First-principles data

YbB2O4 (Pbcn, no. 60)
functional: r²SCAN
root-mean-square displacement of ytterbium atoms along a at 298 K: 0.084 Å
√⟨u_b²⟩ of Yb at 298 K: 0.090 Å
r.m.s. amplitude of thermal vibration of Yb along the c-axis at T = 298 K: 0.094 Å
root-mean-square displacement of boron atoms along a at 298 K: 0.077 Å
√⟨u_b²⟩ of B at 298 K: 0.071 Å
r.m.s. amplitude of thermal vibration of B along the c-axis at T = 298 K: 0.112 Å

DyCo(CN)6·4H2O (Cmcm, no. 63)
functional: r2SCAN+rVV10
root-mean-square displacement of dysprosium atoms along a at 298 K: 0.090 Å
√⟨u_b²⟩ of Dy at 298 K: 0.097 Å
r.m.s. amplitude of thermal vibration of Dy along the c-axis at T = 298 K: 0.087 Å
root-mean-square displacement of cobalt atoms along a at 298 K: 0.089 Å
√⟨u_b²⟩ of Co at 298 K: 0.091 Å
r.m.s. amplitude of thermal vibration of Co along the c-axis at T = 298 K: 0.089 Å

NaMnF4 (P21/c)
functional: r2SCAN+U
root-mean-square displacement of sodium atoms along a at 298 K: 0.132 Å
√⟨u_b²⟩ of Na at 298 K: 0.132 Å
r.m.s. amplitude of thermal vibration of Na along the c-axis at T = 298 K: 0.130 Å
root-mean-square displacement of manganese atoms along a at 298 K: 0.097 Å
√⟨u_b²⟩ of Mn at 298 K: 0.090 Å
r.m.s. amplitude of thermal vibration of Mn along the c-axis at T = 298 K: 0.086 Å

Ba6Mg7H26 (Immm, no. 71)
functional: r²SCAN
root-mean-square displacement of barium atoms along a at 298 K: 0.100 Å
√⟨u_b²⟩ of Ba at 298 K: 0.102 Å
r.m.s. amplitude of thermal vibration of Ba along the c-axis at T = 298 K: 0.107 Å
root-mean-square displacement of magnesium atoms along a at 298 K: 0.093 Å
√⟨u_b²⟩ of Mg at 298 K: 0.101 Å
r.m.s. amplitude of thermal vibration of Mg along the c-axis at T = 298 K: 0.110 Å

AgInGeS4 (I-4)
functional: r2SCAN+rVV10
r.m.s. amplitude of thermal vibration of Ag along the c-axis at T = 298 K: 0.162 Å
root-mean-square displacement of silver perpendicular to the c axis at 298 K: 0.172 Å
r.m.s. amplitude of thermal vibration of In along the c-axis at T = 298 K: 0.130 Å
root-mean-square displacement of indium perpendicular to the c axis at 298 K: 0.117 Å
r.m.s. amplitude of thermal vibration of Ge along the c-axis at T = 298 K: 0.109 Å
root-mean-square displacement of germanium perpendicular to the c axis at 298 K: 0.116 Å

LiAlB14 (Imma, no. 74)
functional: r²SCAN
root-mean-square displacement of lithium atoms along a at 298 K: 0.307 Å
√⟨u_b²⟩ of Li at 298 K: 0.187 Å
r.m.s. amplitude of thermal vibration of Li along the c-axis at T = 298 K: 0.133 Å
root-mean-square displacement of aluminum atoms along a at 298 K: 0.071 Å
√⟨u_b²⟩ of Al at 298 K: 0.063 Å
r.m.s. amplitude of thermal vibration of Al along the c-axis at T = 298 K: 0.105 Å

FrBr2 (I4/mmm, no. 139)
functional: r2SCAN+rVV10
r.m.s. amplitude of thermal vibration of Fr along the c-axis at T = 298 K: 0.212 Å
root-mean-square displacement of francium perpendicular to the c axis at 298 K: 0.192 Å
r.m.s. amplitude of thermal vibration of Br along the c-axis at T = 298 K: 0.195 Å
root-mean-square displacement of bromine perpendicular to the c axis at 298 K: 0.206 Å

bismutocolumbite (BiNbO4)
functional: r²SCAN
root-mean-square displacement of bismuth atoms along a at 298 K: 0.088 Å
√⟨u_b²⟩ of Bi at 298 K: 0.092 Å
r.m.s. amplitude of thermal vibration of Bi along the c-axis at T = 298 K: 0.079 Å
root-mean-square displacement of niobium atoms along a at 298 K: 0.064 Å
√⟨u_b²⟩ of Nb at 298 K: 0.067 Å
r.m.s. amplitude of thermal vibration of Nb along the c-axis at T = 298 K: 0.072 Å

SrAu2S4 (I4_1/a, no. 88)
functional: r²SCAN
r.m.s. amplitude of thermal vibration of Sr along the c-axis at T = 298 K: 0.103 Å
root-mean-square displacement of strontium perpendicular to the c axis at 298 K: 0.116 Å
r.m.s. amplitude of thermal vibration of Au along the c-axis at T = 298 K: 0.075 Å
root-mean-square displacement of gold perpendicular to the c axis at 298 K: 0.097 Å
r.m.s. amplitude of thermal vibration of S along the c-axis at T = 298 K: 0.087 Å
root-mean-square displacement of sulfur perpendicular to the c axis at 298 K: 0.112 Å

Y(SeO3)F (P2_1/c, no. 14)
functional: r²SCAN
root-mean-square displacement of oxygen atoms along a at 298 K: 0.083 Å
√⟨u_b²⟩ of O at 298 K: 0.101 Å
r.m.s. amplitude of thermal vibration of O along the c-axis at T = 298 K: 0.110 Å
root-mean-square displacement of fluorine atoms along a at 298 K: 0.138 Å
√⟨u_b²⟩ of F at 298 K: 0.092 Å
r.m.s. amplitude of thermal vibration of F along the c-axis at T = 298 K: 0.083 Å

Ca2Bi2O2S3 (C2/m, no. 12)
functional: r²SCAN
root-mean-square displacement of calcium atoms along a at 298 K: 0.103 Å
√⟨u_b²⟩ of Ca at 298 K: 0.092 Å
r.m.s. amplitude of thermal vibration of Ca along the c-axis at T = 298 K: 0.109 Å
root-mean-square displacement of bismuth atoms along a at 298 K: 0.100 Å
√⟨u_b²⟩ of Bi at 298 K: 0.085 Å
r.m.s. amplitude of thermal vibration of Bi along the c-axis at T = 298 K: 0.092 Å

Pb2UTeO8 (P21/c)
functional: r²SCAN
root-mean-square displacement of lead atoms along a at 298 K: 0.102 Å
√⟨u_b²⟩ of Pb at 298 K: 0.097 Å
r.m.s. amplitude of thermal vibration of Pb along the c-axis at T = 298 K: 0.097 Å
root-mean-square displacement of uranium atoms along a at 298 K: 0.073 Å
√⟨u_b²⟩ of U at 298 K: 0.062 Å
r.m.s. amplitude of thermal vibration of U along the c-axis at T = 298 K: 0.061 Å

PdSiSe3 (C2/m, no. 12)
functional: r2SCAN+rVV10
root-mean-square displacement of palladium atoms along a at 298 K: 0.138 Å
√⟨u_b²⟩ of Pd at 298 K: 0.087 Å
r.m.s. amplitude of thermal vibration of Pd along the c-axis at T = 298 K: 0.113 Å
root-mean-square displacement of silicon atoms along a at 298 K: 0.141 Å
√⟨u_b²⟩ of Si at 298 K: 0.089 Å
r.m.s. amplitude of thermal vibration of Si along the c-axis at T = 298 K: 0.116 Å

Sr2Mn(OH)6 (P21/c)
functional: r2SCAN+U
root-mean-square displacement of oxygen atoms along a at 298 K: 0.117 Å
√⟨u_b²⟩ of O at 298 K: 0.110 Å
r.m.s. amplitude of thermal vibration of O along the c-axis at T = 298 K: 0.115 Å
root-mean-square displacement of hydrogen atoms along a at 298 K: 0.166 Å
√⟨u_b²⟩ of H at 298 K: 0.181 Å
r.m.s. amplitude of thermal vibration of H along the c-axis at T = 298 K: 0.155 Å

SrMnGe (P4/nmm)
functional: r2SCAN+rVV10
r.m.s. amplitude of thermal vibration of Sr along the c-axis at T = 298 K: 0.099 Å
root-mean-square displacement of strontium perpendicular to the c axis at 298 K: 0.093 Å
r.m.s. amplitude of thermal vibration of Mn along the c-axis at T = 298 K: 0.091 Å
root-mean-square displacement of manganese perpendicular to the c axis at 298 K: 0.094 Å
r.m.s. amplitude of thermal vibration of Ge along the c-axis at T = 298 K: 0.099 Å
root-mean-square displacement of germanium perpendicular to the c axis at 298 K: 0.084 Å

SrAg2TiF8 (P2/m, no. 10)
functional: r²SCAN
root-mean-square displacement of silver atoms along a at 298 K: 0.197 Å
√⟨u_b²⟩ of Ag at 298 K: 0.125 Å
r.m.s. amplitude of thermal vibration of Ag along the c-axis at T = 298 K: 0.126 Å
root-mean-square displacement of strontium atoms along a at 298 K: 0.154 Å
√⟨u_b²⟩ of Sr at 298 K: 0.099 Å
r.m.s. amplitude of thermal vibration of Sr along the c-axis at T = 298 K: 0.140 Å